Calculations on orthorhombic RbBF4 (rubidium fluoroborate) [Cmcm, orthorhombic] with r2SCAN yield an electron effective mass me* along the a direction of 0.63 mₑ, a conduction-band effective mass along c of 0.63 mₑ and an electron effective mass along b of 0.65 mₑ.

Calculations on tetragonal K2HgBr2F2 [I4/mmm, tetragonal] with r2SCAN+rVV10 yield an effective mass of conduction electrons within the a–b plane of 0.61 mₑ and a conduction-band effective mass along c of 0.39 mₑ.

With r2SCAN+rVV10, we obtain for rhombohedral Gd6BCl12 [R-3, rhombohedral] an effective mass of conduction electrons within the a–b plane of 1.4 mₑ and a conduction-band effective mass along c of 2.3 mₑ.

With r2SCAN+rVV10, we obtain for MnFeSe2 [P-4m2] an effective mass of conduction electrons within the a–b plane of 1.4 mₑ and a conduction-band effective mass along c of 39 mₑ.